Computed values

Compound, System, Functional, "n_bb,broken per simulation cell"
"α-quartz SiO2(10-10) with 7.6 vicinal silanols per nm², after adsorbing 3.1 HF per nm²", 1.31 nm² cell, r2SCAN+rVV10, 0